Task: estimate the LC-ωPBE-D3(BJ)/SMD//B3LYP-D4 result for the aqueous cleavage of the Si-C bond of Si(OH)3-CH2SiH3 (a cluster model of SiC or SiCO) by HF with H3O⁺ (3 further explicit waters, etchant at 1 mol/L, its parts already together, dissociative path) (remark: this method missed its lab check; the change with temperature is unreliable).
Answer: log10 k (Eyring, per bond, k in s⁻¹, 80 °C, 1 M preassociated etchant) -11.3

Q: What does DLPNO-CCSD(T)/CBS//B3LYP-D4 plus ωB97M-V/SMD solvation give for the aqueous cleavage of the Si-Si bond of SiH2(SiH3)-SiH3 (a cluster model of silicon) by F⁻ (3 further explicit waters, etchant at 1 mol/L, associative path) (remark: this method missed its lab check; the change with temperature is unreliable; rough, as its top isn't a saddle)?
A: The common logarithm of the transition-state theory (TST) rate per bond per second in 1 molar etchant at 80 °C is -4.9.

Q: What does PBE0-D3(BJ)/SMD//B3LYP-D4 give for the aqueous cleavage of the Si-O bond of Si(OH)3-OH by H2O2 (keeping its O-O bond) (3 further explicit waters, etchant at 1 mol/L, associative path) (remark: this method missed its lab check; the change with temperature is unreliable)?
A: The common logarithm of the transition-state theory (TST) rate per bond per second in 1 molar etchant at 80 °C is 0.5.

Q: What does LC-ωPBE-D3(BJ)/SMD//B3LYP-D4 give for Si–O scission in SiO2 by NH2OH(aq) (attacking atom: O, cluster model: Si(OH)2F-OSi(OH)3) (1 M etchant, 3 more waters treated explicitly, associative channel) (remark: this method missed its lab check; the change with temperature is unreliable)?
A: The common logarithm of the transition-state theory (TST) rate per bond per second in 1 molar etchant at 80 °C is -0.2.

Task: estimate the ωB97M-V/C-PCM//B3LYP-D4 result for SiGe cluster model Si(GeH3)3-H undergoing Si-H oxidation by H2O2 in water (stepwise oxidation mechanism, 3 additional explicit waters, etchant concentration 1 mol/L) (remark: this method missed its lab check; the change with temperature is unreliable).
Answer: common logarithm of the transition-state theory (TST) rate per bond per second in 1 molar etchant at 80 °C -10.8

Q: What does PBE0-D3(BJ)/SMD//B3LYP-D4 give for the aqueous cleavage of the Si-H bond of SiH(SiH3)2-H (a cluster model of silicon) by water (4 further explicit waters, in pure water, associative path) (remark: this method missed its lab check; the change with temperature is unreliable)?
A: The log10(k_Eyring/s⁻¹) per bond at 80 °C in pure water is -5.2 and the log10(k_Eyring/s⁻¹) per bond at 160 °C in pure water is -3.6.

Q: What does ωB97M-V/C-PCM//B3LYP-D4 give for the reaction of Si(OH)3–NHCH3 (model compound for SiCN) with HF and the H3O⁺ ion that cleaves the Si–N linkage in water (3 additional explicit water molecules, 1 M preassociated etchant, associative pathway) (remark: this method missed its lab check; the change with temperature is unreliable; ωB97M-V's Si-N barriers are far below those from measured etch rates)?
A: The log10 k (Eyring, per bond, k in s⁻¹, 80 °C, 1 M preassociated etchant) is 8.4.

Q: What does LC-ωPBE-D3(BJ)/SMD//B3LYP-D4 give for the reaction in which HCl cleaves the Ge–N bond of Ge(OH)3-NH2, a model fragment of an oxidised germanium nitride surface, in an aqueous medium (3 additional explicit water molecules, 1 M preassociated etchant, associative pathway) (remark: this method missed its lab check; the change with temperature is unreliable)?
A: The log10 k (Eyring, per bond, k in s⁻¹, 80 °C, 1 M preassociated etchant) is 7.4.

Task: estimate the LC-ωPBE-D3(BJ)/SMD//B3LYP-D4 result for the rupture of the Si–N linkage upon HF2⁻ attack on Si(OH)F2–NHSiH3 (a molecular model of silicon nitride) in aqueous media (1 M etchant, 3 more waters treated explicitly, associative channel) (remark: this method missed its lab check; the change with temperature is unreliable; ωB97M-V's Si-N barriers are far below those from measured etch rates).
Answer: common logarithm of the transition-state theory (TST) rate per bond per second in 1 molar etchant at 80 °C 7.0

Q: What does ωB97M-V/C-PCM//B3LYP-D4 give for water-induced rupture of the Ge–Ge bond in the model SiGe cluster GeH(SiH3)2-GeH3 in aqueous medium (3 additional explicit water molecules, pure water, direct pathway without an adduct) (remark: this method missed its lab check; the change with temperature is unreliable; ωB97M-V's barriers for Ge and SiGe are far above those from measured etch rates)?
A: The log10(k_Eyring/s⁻¹) per bond at 80 °C in pure water is -16.6 and the log10(k_Eyring/s⁻¹) per bond at 160 °C in pure water is -12.5.

Q: What does ωB97M-V/C-PCM//B3LYP-D4 give for the aqueous cleavage of the Si-O bond of Si(OH)3-OSO2OH (a cluster model of SiO2 in sulfuric acid) by water (extra explicit H2O: 3, medium: pure water, mechanism: associative) (remark: this method missed its lab check; the change with temperature is unreliable)?
A: The log10(k_Eyring/s⁻¹) per bond at 80 °C in pure water is 7.7 and the log10(k_Eyring/s⁻¹) per bond at 160 °C in pure water is 8.3.

Task: estimate the DLPNO-CCSD(T)/CBS//B3LYP-D4 plus ωB97M-V/SMD solvation result for Si–Sn hydrolysis (cluster: SiH2(OH)-SnH3, model for: SiGeSn, reagent and solvent: water) (3 additional explicit water molecules, pure water, direct pathway without an adduct) (remark: this method missed its lab check; the change with temperature is unreliable).
Answer: log10(k_Eyring/s⁻¹) per bond at 80 °C in pure water 1.9 and log10(k_Eyring/s⁻¹) per bond at 160 °C in pure water 2.5

Q: What does PBE0-D3(BJ)/SMD//B3LYP-D4 give for the aqueous cleavage of the Si-O bond of Si(CH(CH3)2)(OH)2-OSiH3 (a cluster model of a low-k film or a silane's monolayer) by HF with H3O⁺ (3 further explicit waters, etchant at 1 mol/L, its parts already together, associative path) (remark: this method missed its lab check; the change with temperature is unreliable)?
A: The log10 k (Eyring, per bond, k in s⁻¹, 80 °C, 1 M preassociated etchant) is 0.5.

Task: estimate the PBE0-D3(BJ)/SMD//B3LYP-D4 result for the aqueous cleavage of the Ge-O bond of Ge(GeH3)3-OH (a cluster model of germanium) by HF with H3O⁺ (3 further explicit waters, etchant at 1 mol/L, its parts already together, associative path) (remark: this method missed its lab check; the change with temperature is unreliable).
Answer: log10 k (Eyring, per bond, k in s⁻¹, 80 °C, 1 M preassociated etchant) 8.4

Task: estimate the ωB97M-V/C-PCM//B3LYP-D4 result for Si–Ge hydrolysis (cluster: SiH2(OH)-Ge(SiH3)3, model for: SiGe, reagent and solvent: water) (extra explicit H2O: 3, medium: pure water, mechanism: associative) (remark: this method missed its lab check; the change with temperature is unreliable; ωB97M-V's barriers for Ge and SiGe are far above those from measured etch rates).
Answer: log10(k_Eyring/s⁻¹) per bond at 80 °C in pure water 2.6 and log10(k_Eyring/s⁻¹) per bond at 160 °C in pure water 3.2

Task: estimate the ωB97M-V/C-PCM//B3LYP-D4 result for the attack of H3PO4 in water that splits the Al–N bond of [Al(OH)3–NH2]⁻ (an anionic cluster modeling AlN in an alkaline environment) (with 3 extra explicit water molecules and 1 M etchant, route where the new group first attaches to the metal) (remark: this method missed its lab check; the change with temperature is unreliable; the metal has fewer neighbors than in many solids, so may react far more easily than its film; the metal may hold too few waters; ωB97M-V's barriers on metals are below measured ones).
Answer: common logarithm of the transition-state theory (TST) rate per bond per second in 1 molar etchant at 80 °C 11.4 and common logarithm of the transition-state theory (TST) rate per bond per second in 1 molar etchant at 160 °C 11.9